DFT results

* α-cristobalite SiO2(101) surface with 4.9 single silanol groups per nm², band of the antisymmetric Si-O stretch of O bonded to two Si (one mode per cell) at the reacting site before the step O-SiMe3* + ZrCl4 → O-ZrCl3* + SiMe3Cl (earlier: SiMe3(NMe2) binds at O-H and loses NMe2 as HNMe2), 1.6 nm² cell: rev-vdW-DF2 (remark: not checked against measurements) IR band intensity per simulation cell (electric field along the surface normal) 340 km/mol